Compound, Symmetry, System, Theory, Remark, Result
Mn3Co4Ga, I4/mmm, "(100) surface, 7.9 Å film", hybrid DFT (HSE06), -, density of states within about 0.2 eV of the Fermi energy 0.227 states/eV per atom; electron spin polarization in an energy window around EF 26.59 %; maximum spin magnetic moment on a single atom 3.989 μ_B
(100)-oriented Co₃Pd surface, I4/mmm, 3.6-Å-thick slab, hybrid DFT (HSE06), doubtful: it includes the strain energy of another functional's geometry, surface energy 1.56 J/m2
SrRh2B2N, I4/mmm, "Ca substituting for Sr, 1 in 5", AM05, doubtful: it includes the strain energy of another functional's geometry, substitution energy -0.12 eV
(110)-oriented Ta₃W₄Cr surface, P4/mmm, 4.5-Å-thick slab, hybrid DFT (HSE06), -, work function Φ 4.70 eV
(001)-oriented CaSnF₆ surface, Fm3̄m, 4.2-Å-thick slab, DFT (r2SCAN), -, electron affinity 3.01 eV
delta′-NbN, P63/mmc, "B substituting for N, 1 in 18", vdW-DF3-opt1, -, substitution energy 2.10 eV
C15 TiCo2, Fd-3m, "Ga substituting for Co, 25% Ga", HSE03, "doubtful: the average over energy may be far from the value at the Fermi level itself, and can even change the other way", density of states within about 0.4 eV of the Fermi energy 0.631 states/eV per atom
TiV4Mo3, P4/mmm, "neutral Ti vacancy, 32-atom cell", DFT (r2SCAN), -, mean outward displacement of first-shell atoms from the defect site -0.088 angstrom; greatest distance moved by any host atom 0.090 angstrom
CaYPt2, P4/mmm, -, vdW-DF-C09, doubtful: it includes the strain energy of another functional's geometry, formation energy from the elements -1.10 eV per atom
Yb₄Ni₈Sn₃Pb, P4/mmm, -, DFT (r2SCAN), doubtful, formation energy from the elements -0.15 eV per atom
MgIrCuAl, F-43m, "neutral Al vacancy, 32-atom cell, from the pure elements", DFT (r2SCAN), doubtful, defect formation enthalpy ΔHf 2.94 eV
RuPt₁₂Pd₃, P4/mmm, "Co-for-Pt substitution (Co_Pt) (site 3 of 5), sublattice concentration 1/24", DFT-PBEsol, doubtful, total spin magnetic moment of the cell 3.645 μ_B